Calculated properties

amorphous In-Ga-Zn oxide (In:Ga:Zn = 1:1:4), Zn atom (bonded to 4 O at 1.96 to 2.10 Å), defect-free, quenched sample 5; r2SCAN with semicore states (remark: such values missed their lab check; a learned potential made the glass); C_Q (e²qQ/h) of ⁶⁷Zn 24.8 MHz
amorphous oxide with a metal composition of In:Ga:Zn = 2:1:2, Zn atom (bonded to 4 O; 3.78 Å from the defect) at an O vacancy holding one H (charge -1; as H on metal; the missing O was bonded to 2 In and 1 Ga; nearest metals Ga at 1.6 Å, In at 1.6 Å, In at 2.8 Å, Ga at 3.2 Å and Zn at 3.5 Å); r2SCAN (remark: such values missed their lab check; a learned potential made the glass; it may ionize in a larger cell; metals trap two of the electrons, and in HSE06 such forms are almost never as stable as charge +1); C_Q (e²qQ/h) of ⁶⁷Zn -19.4 MHz; asymmetry parameter of the nuclear quadrupole interaction 0.84